Simulation summary

With DFT (r2SCAN), we obtain for diffusion of the N_S-V_S complex in S2 W1 [P6_3/mmc] (bulk 2H, q=+1) a migration barrier in the (0 0 1) plane of 3.52 eV and a max. ETS over solute jumps of 3.52 eV.

Calculations on migration of the La vacancy in La2 O3 (hexagonal, q=-3) with RPA+ on HSE06's orbitals (remark: not checked against measurements) yield a migration energy for a single jump over the second-shortest distance (3.85 Å) of 1.69 eV.

With CCSD(T) embedded in RPA+, we obtain for Co interstitial migration in C1 Si1 (3C, q=0, unpaired electrons: 1) (remark: It changes RPA+ by unusually much, and no larger region or basis confirmed that; The program warned of embedding_open_shell_cut; this method missed its lab check) a migration energy Em for 3D transport of 2.91 eV.

Calculations on diffusion of the F_O-V_O complex in Ga2 O3 (β-phase, q=+1) with hybrid DFT (HSE06) (remark: this method missed its lab check) yield a migration energy along the [0 1 0] direction of 3.52 eV.

With hybrid DFT (HSE06), we obtain for H interstitial migration in As2 Ga1 In1 (ordered zinc-blende, q=+1) a migration energy along the [0 1 0] direction of 0.71 eV.

With r²SCAN on a learned potential's paths, we obtain for migration of the Ca vacancy in B10 Ca1 La2 O19 [C2] (ion charge: 2, path: the easiest) a migration barrier Em of 3.30 eV.

With CCSD(T) embedded in RPA+, we obtain for Br interstitial migration in Te1 Zn1 (zinc-blende, q=-1) (remark: this method missed its lab check) a migration energy Em for 3D transport of 0.85 eV.

Calculations on diffusion of the Pd_Ru-V_Ru complex in Ru [P6_3/mmc] (hcp) with DFT (r2SCAN) yield a migration barrier for 3D percolation of 2.43 eV, a diffusivity activation energy EA of 5.03 eV, a vacancy formation energy E_f of 2.89 eV and a binding energy of the solute-vacancy pair (positive when bound) of 0.29 eV.

Calculations on He interstitial migration in In2 O3 (bixbyite, q=0) with RPA+ on r²SCAN's orbitals (remark: this method missed its lab check) yield a migration energy Em for 3D transport of 0.97 eV.

With RPA+ on HSE06's orbitals, we obtain for Cl migration by the interstitial mechanism in MoS2 (bulk 2H, charge +1) (remark: In this method r2SCAN's two structures are level within 0.03 eV, so they probably aren't its own minimum and saddle, and its own barrier may be higher; The program warned of gap_may_close; this method missed its lab check) a migration barrier in the (0 0 1) plane of 0.00 eV.

Calculations on diffusion of the As_P-V_P complex in In1 P1 (zinc-blende, q=-1) with RPA+ on r²SCAN's orbitals (remark: this method missed its lab check) yield a migration energy Em for 3D transport of 2.11 eV.

Calculations on B interstitial migration in Hf1 O4 Zr1 (ordered ferroelectric, q=+3) with RPA+ on r²SCAN's orbitals (remark: this method missed its lab check) yield a migration energy along the [1 0 0] direction of 0.80 eV.

With CCSD(T) embedded in RPA+, we obtain for diffusion of the Sc_Mg-V_Mg complex in Mg1 O1 (rock-salt, q=-1) (remark: this method missed its lab check) a migration energy Em for 3D transport of 3.06 eV.

With DFT (r2SCAN), we obtain for N interstitial migration in O3 Sc2 [Ia-3] (bixbyite, q=+3) a migration barrier for 3D percolation of 0.61 eV.

Calculations on Ga migration by the interstitial mechanism in BN (zinc-blende, charge +1) with DFT (r2SCAN) (remark: this method missed its lab check) yield a migration energy Em for 3D transport of 5.37 eV.

With hybrid DFT (HSE06), we obtain for diffusion of the N_O-V_O complex in Be1 O1 (wurtzite, q=+1) (remark: this method missed its lab check) a migration barrier in the (0 0 1) plane of 2.52 eV.